Ta<sub>2</sub>WV in P4/mmm
functional: rMS-RPBEl
formation energy: -0.04 eV/atom

AlGaS2Te in Cc
functional: WC
formation energy: -0.72 eV/atom

ordered Mg<sub>0.2</sub>Hg<sub>0.2</sub>Zn<sub>0.6</sub>Se in R3m
functional: LDA
formation energy: -0.66 eV/atom

BaHgAsH in P4/nmm
functional: r²SCAN
formation energy: -0.60 eV/atom

Sc<sub>2</sub>Co<sub>2</sub>MnFeGe<sub>4</sub> in C222
functional: AM05
remark: not the ground state; doubtful: it includes the strain energy of another functional's geometry
formation energy: -0.44 eV/atom

Cs<sub>2</sub>CuAuI<sub>6</sub> in I4/mmm
functional: HSE06
formation energy: -0.89 eV/atom

Hf<sub>2</sub>V<sub>3</sub>Cr in R-3m
functional: MACE-MPA-0 (machine-learned potential)
remark: doubtful: it relaxed to a cell whose proportions differ from the given one's by over 8%
formation energy: -0.03 eV/atom

B<sub>2</sub>CTe in I-42d
functional: PET-OMat-S (machine-learned potential)
formation energy: 0.47 eV/atom